[r2SCAN meta-GGA] ScNbP (Pnma, #62), O interstitial defect: binding energy of one added O atom = 4.09 eV, volume that one added O atom takes up = 9.6 Å³, change of the cell's net moment with one O atom added = 0.00 μB